Relaxed structures from a DFT study of Be at the Σ5 (310)[001] symmetric tilt grain boundary in bcc Mo

They can include metastable forms and reference structures, such as a clean host or a free molecule. Learned potentials proposed many of the starting structures, and made any amorphous part.

A slab (Mo129), relaxed in r2SCAN with the first 15 atoms held:
129
Lattice="7.8769 4.9818 0 -7.8769 4.9818 0 0 0 37.72" pbc="T T F"
Mo -1.161 1.522 17.173
Mo 1.99 1.522 17.173
Mo -2.737 6.504 17.173
Mo 0.414 6.504 17.173
Mo 3.565 6.504 17.173
Mo -4.721 4.457 18.357
Mo -1.57 4.457 18.357
Mo 1.581 4.457 18.357
Mo 4.731 4.457 18.357
Mo 0.005 9.439 18.357
Mo -1.973 1.498 19.564
Mo 1.178 1.498 19.564
Mo -3.548 6.48 19.564
Mo -0.397 6.48 19.564
Mo 2.754 6.48 19.564
Mo -2.821 3.403 6.493
Mo 0.33 3.403 6.493
Mo 3.481 3.403 6.493
Mo -1.245 8.385 6.493
Mo 1.906 8.385 6.493
Mo -1.249 1.567 7.282
Mo 1.902 1.567 7.282
Mo -2.824 6.549 7.282
Mo 0.327 6.549 7.282
Mo 3.478 6.549 7.282
Mo -4.401 4.501 8.246
Mo -1.25 4.501 8.246
Mo 1.901 4.501 8.246
Mo 5.052 4.501 8.246
Mo 0.325 9.483 8.246
Mo -2.823 2.495 9.29
Mo 0.328 2.495 9.29
Mo 3.479 2.495 9.29
Mo -1.247 7.477 9.29
Mo 1.903 7.477 9.29
Mo -5.975 5.483 10.257
Mo -2.824 5.483 10.257
Mo 0.327 5.483 10.257
Mo 3.477 5.483 10.257
Mo 6.628 5.483 10.257
Mo -4.397 3.502 11.271
Mo -1.246 3.502 11.271
Mo 1.904 3.502 11.271
Mo 5.055 3.502 11.271
Mo 0.329 8.484 11.271
Mo 0.322 1.513 12.265
Mo -4.404 6.495 12.265
Mo -1.253 6.495 12.265
Mo 1.898 6.494 12.265
Mo 5.048 6.494 12.265
Mo -5.98 4.504 13.258
Mo -2.829 4.504 13.258
Mo 0.322 4.504 13.257
Mo 3.472 4.504 13.257
Mo 6.623 4.504 13.258
Mo -1.251 2.518 14.249
Mo 1.899 2.518 14.249
Mo -2.827 7.5 14.249
Mo 0.324 7.5 14.249
Mo 3.475 7.5 14.249
Mo 0.329 0.509 15.247
Mo -4.397 5.491 15.247
Mo -1.247 5.492 15.247
Mo 1.904 5.491 15.247
Mo 5.055 5.491 15.247
Mo -2.84 3.519 16.25
Mo 0.311 3.519 16.249
Mo 3.461 3.519 16.248
Mo -1.264 8.501 16.25
Mo 1.886 8.501 16.25
Mo -3.455 3.494 20.469
Mo -0.304 3.494 20.469
Mo 2.847 3.494 20.468
Mo -1.881 8.476 20.466
Mo 1.269 8.476 20.47
Mo -0.318 0.481 21.474
Mo -5.043 5.464 21.476
Mo -1.894 5.464 21.473
Mo 1.255 5.463 21.476
Mo 4.407 5.464 21.475
Mo -1.888 2.496 22.487
Mo 1.261 2.494 22.48
Mo -3.463 7.477 22.486
Mo -0.312 7.476 22.485
Mo 2.839 7.476 22.48
Mo -6.613 4.481 23.463
Mo -3.462 4.478 23.465
Mo -0.307 4.478 23.465
Mo 2.845 4.481 23.462
Mo 5.993 4.476 23.462
Mo -0.309 1.484 24.454
Mo -5.035 6.474 24.465
Mo -1.885 6.471 24.457
Mo 1.266 6.474 24.465
Mo 4.417 6.466 24.455
Mo -5.039 3.486 25.453
Mo -1.891 3.486 25.481
Mo 1.255 3.487 25.454
Mo 4.412 3.487 25.465
Mo -0.319 8.468 25.464
Mo -6.614 5.476 26.459
Mo -3.459 5.47 26.451
Mo -0.324 5.47 26.452
Mo 2.833 5.474 26.459
Mo 5.986 5.474 26.457
Mo -3.461 2.482 27.429
Mo -0.312 2.482 27.427
Mo 2.847 2.468 27.463
Mo -1.887 7.447 27.47
Mo 1.258 7.451 27.462
Mo -5.024 4.45 28.426
Mo 1.253 4.451 28.427
Mo 4.42 4.478 28.428
Mo -0.314 9.46 28.428
Mo -1.886 4.481 28.5
Mo -1.887 1.496 29.494
Mo 1.274 1.5 29.487
Mo -3.472 6.475 29.453
Mo -0.3 6.475 29.454
Mo 2.828 6.483 29.486
Mo -3.549 3.519 30.337
Mo -0.232 3.519 30.336
Mo 2.87 3.551 30.415
Mo -1.889 8.517 30.433
Mo 1.228 8.532 30.416
Mo -0.353 0.37 31.243
Mo 4.456 5.353 31.243
Mo -5.063 5.45 31.203
Mo 1.288 5.45 31.203

A slab (BeMo129), relaxed in r2SCAN with the first 15 atoms held:
130
Lattice="7.8769 4.9818 0 -7.8769 4.9818 0 0 0 37.72" pbc="T T F"
Mo -1.161 1.522 17.173
Mo 1.989 1.522 17.173
Mo -2.737 6.504 17.173
Mo 0.414 6.504 17.173
Mo 3.565 6.504 17.173
Mo -4.721 4.457 18.357
Mo -1.57 4.457 18.357
Mo 1.581 4.457 18.357
Mo 4.732 4.457 18.357
Mo 0.005 9.439 18.357
Mo -1.973 1.498 19.564
Mo 1.178 1.498 19.564
Mo -3.548 6.48 19.564
Mo -0.397 6.48 19.564
Mo 2.754 6.48 19.564
Mo -2.821 3.405 6.493
Mo 0.33 3.406 6.493
Mo 3.481 3.406 6.494
Mo -1.246 8.387 6.493
Mo 1.905 8.387 6.493
Mo -1.249 1.57 7.283
Mo 1.902 1.57 7.283
Mo -2.824 6.551 7.283
Mo 0.326 6.551 7.283
Mo 3.477 6.551 7.283
Mo -4.401 4.503 8.246
Mo -1.25 4.503 8.246
Mo 1.901 4.503 8.246
Mo 5.051 4.503 8.246
Mo 0.325 9.485 8.246
Mo -2.823 2.497 9.29
Mo 0.328 2.497 9.29
Mo 3.479 2.497 9.29
Mo -1.248 7.479 9.29
Mo 1.903 7.479 9.29
Mo -5.975 5.485 10.257
Mo -2.824 5.485 10.257
Mo 0.327 5.485 10.257
Mo 3.477 5.485 10.257
Mo 6.628 5.485 10.257
Mo -4.397 3.504 11.271
Mo -1.246 3.504 11.271
Mo 1.904 3.504 11.271
Mo 5.055 3.504 11.271
Mo 0.329 8.485 11.271
Mo 0.322 1.514 12.265
Mo -4.404 6.496 12.265
Mo -1.253 6.496 12.265
Mo 1.898 6.496 12.265
Mo 5.048 6.496 12.265
Mo -5.98 4.505 13.258
Mo -2.829 4.504 13.258
Mo 0.322 4.505 13.258
Mo 3.473 4.505 13.257
Mo 6.623 4.505 13.258
Mo -1.251 2.519 14.249
Mo 1.899 2.518 14.249
Mo -2.827 7.5 14.249
Mo 0.324 7.5 14.249
Mo 3.475 7.5 14.249
Mo 0.329 0.51 15.247
Mo -4.397 5.492 15.247
Mo -1.247 5.492 15.247
Mo 1.904 5.492 15.247
Mo 5.055 5.492 15.247
Mo -2.84 3.519 16.25
Mo 0.311 3.519 16.249
Mo 3.462 3.519 16.248
Mo -1.264 8.501 16.25
Mo 1.887 8.501 16.25
Mo -3.456 3.492 20.469
Mo -0.305 3.492 20.469
Mo 2.846 3.493 20.468
Mo -1.881 8.474 20.466
Mo 1.269 8.475 20.469
Mo -0.318 0.478 21.473
Mo -5.044 5.462 21.474
Mo -1.894 5.461 21.474
Mo 1.256 5.46 21.474
Mo 4.407 5.461 21.474
Mo -1.888 2.491 22.487
Mo 1.262 2.492 22.481
Mo -3.463 7.474 22.486
Mo -0.312 7.473 22.486
Mo 2.839 7.473 22.48
Mo -6.61 4.477 23.463
Mo -3.459 4.474 23.462
Mo -0.31 4.475 23.462
Mo 2.843 4.478 23.462
Mo 5.993 4.473 23.461
Mo -0.308 1.482 24.454
Mo -5.032 6.468 24.462
Mo -1.883 6.465 24.456
Mo 1.265 6.468 24.462
Mo 4.418 6.464 24.456
Mo -5.036 3.482 25.455
Mo -1.89 3.483 25.476
Mo 1.255 3.482 25.455
Mo 4.409 3.485 25.466
Mo -0.315 8.466 25.465
Mo -3.465 5.47 26.449
Mo -0.316 5.471 26.449
Mo -6.616 5.472 26.46
Mo 2.835 5.472 26.459
Mo 5.987 5.47 26.456
Mo -3.466 2.467 27.448
Mo -0.305 2.467 27.447
Mo -1.886 7.455 27.45
Mo 2.837 2.467 27.453
Mo 1.269 7.449 27.452
Mo -5.026 4.449 28.422
Mo 1.258 4.45 28.422
Mo 4.417 4.468 28.44
Mo -0.31 9.45 28.439
Mo -1.885 4.467 28.469
Mo -3.466 6.486 29.442
Mo -0.305 6.486 29.442
Mo -1.885 1.475 29.497
Mo 1.279 1.482 29.492
Mo 2.826 6.464 29.491
Mo -3.468 3.509 30.387
Mo -0.313 3.51 30.384
Mo 2.827 3.555 30.429
Mo 1.271 8.536 30.43
Mo -1.889 8.471 30.452
Be -1.887 5.391 30.967
Mo -0.308 0.37 31.231
Mo -4.958 5.415 31.206
Mo 1.185 5.416 31.205
Mo 4.414 5.353 31.231

A slab (BeMo130), relaxed in r2SCAN with the first 15 atoms held:
131
Lattice="7.8769 4.9818 0 -7.8769 4.9818 0 0 0 37.72" pbc="T T F"
Mo -1.161 1.522 17.173
Mo 1.989 1.522 17.173
Mo -2.737 6.504 17.173
Mo 0.414 6.504 17.173
Mo 3.565 6.504 17.173
Mo -4.721 4.457 18.357
Mo -1.57 4.457 18.357
Mo 1.581 4.457 18.357
Mo 4.732 4.457 18.357
Mo 0.005 9.439 18.357
Mo -1.973 1.498 19.564
Mo 1.178 1.498 19.564
Mo -3.548 6.48 19.564
Mo -0.397 6.48 19.564
Mo 2.754 6.48 19.564
Mo -2.825 3.409 6.493
Mo 0.326 3.409 6.493
Mo 3.476 3.409 6.493
Mo -1.25 8.391 6.492
Mo 1.901 8.391 6.492
Mo -1.253 1.573 7.282
Mo 1.898 1.573 7.282
Mo -2.828 6.555 7.282
Mo 0.322 6.555 7.282
Mo 3.473 6.555 7.282
Mo -4.405 4.507 8.245
Mo -1.254 4.507 8.245
Mo 1.897 4.507 8.245
Mo 5.047 4.507 8.245
Mo 0.321 9.489 8.245
Mo -2.826 2.5 9.289
Mo 0.324 2.5 9.289
Mo 3.475 2.5 9.289
Mo -1.251 7.482 9.289
Mo 1.9 7.482 9.289
Mo -5.978 5.488 10.256
Mo -2.827 5.488 10.256
Mo 0.323 5.488 10.256
Mo 3.474 5.488 10.256
Mo 6.625 5.488 10.256
Mo -4.401 3.506 11.27
Mo -1.25 3.506 11.27
Mo 1.901 3.506 11.27
Mo 5.052 3.506 11.27
Mo 0.326 8.488 11.27
Mo 0.319 1.516 12.264
Mo -4.407 6.498 12.265
Mo -1.256 6.498 12.265
Mo 1.895 6.498 12.264
Mo 5.046 6.498 12.264
Mo -5.982 4.507 13.257
Mo -2.832 4.507 13.257
Mo 0.319 4.507 13.257
Mo 3.47 4.507 13.257
Mo 6.621 4.507 13.257
Mo -1.253 2.52 14.248
Mo 1.898 2.52 14.249
Mo -2.829 7.502 14.249
Mo 0.322 7.502 14.249
Mo 3.473 7.502 14.248
Mo 0.327 0.512 15.247
Mo -4.399 5.493 15.247
Mo -1.248 5.493 15.247
Mo 1.903 5.493 15.247
Mo 5.054 5.493 15.247
Mo -2.841 3.52 16.249
Mo 0.31 3.52 16.249
Mo 3.461 3.52 16.249
Mo -1.266 8.502 16.249
Mo 1.885 8.502 16.249
Mo -3.456 3.494 20.468
Mo -0.305 3.494 20.467
Mo 2.846 3.495 20.467
Mo -1.88 8.476 20.47
Mo 1.271 8.475 20.467
Mo -0.318 0.481 21.473
Mo -5.045 5.463 21.473
Mo -1.894 5.463 21.475
Mo 1.258 5.464 21.477
Mo 4.408 5.463 21.475
Mo -1.887 2.495 22.483
Mo 1.265 2.495 22.485
Mo -3.461 7.476 22.483
Mo -0.311 7.476 22.484
Mo 2.839 7.476 22.484
Mo -6.608 4.478 23.461
Mo -3.458 4.481 23.463
Mo -0.306 4.48 23.462
Mo 2.844 4.48 23.462
Mo 5.995 4.481 23.464
Mo -0.305 1.488 24.456
Mo -5.035 6.47 24.456
Mo -1.883 6.472 24.458
Mo 1.268 6.472 24.468
Mo 4.42 6.472 24.459
Mo -5.039 3.488 25.465
Mo -1.887 3.486 25.456
Mo 1.262 3.486 25.461
Mo 4.411 3.486 25.456
Mo -0.314 8.469 25.464
Mo -6.614 5.47 26.452
Mo -3.463 5.475 26.456
Mo -0.311 5.479 26.46
Mo 2.837 5.479 26.459
Mo 5.989 5.476 26.456
Mo -3.468 2.476 27.455
Mo -0.315 2.482 27.451
Mo 2.851 2.482 27.451
Mo -1.872 7.457 27.456
Mo 1.268 7.455 27.478
Mo -5.028 4.456 28.442
Mo -1.885 4.475 28.416
Mo 1.269 4.474 28.429
Mo 4.421 4.475 28.416
Mo -0.311 9.437 28.441
Mo 1.269 1.479 29.431
Mo -1.89 1.495 29.468
Mo -3.45 6.477 29.467
Mo -0.301 6.471 29.508
Mo 2.837 6.471 29.509
Mo -3.447 3.53 30.412
Mo -0.329 3.512 30.436
Mo 2.858 3.512 30.437
Mo -1.904 8.512 30.412
Mo 1.264 8.55 30.449
Mo -1.947 5.404 31.234
Mo 4.485 5.405 31.234
Mo -0.278 0.5 31.26
Mo 1.268 5.295 31.264
Mo -5.064 5.483 31.259
Be 1.266 2.36 31.868
